Simulation summary

Task: estimate the r2SCAN meta-GGA result for rhombohedral Sc3TaAl8 (space group R3m).
Answer: calculated fundamental gap including spin–orbit effects 0.00 eV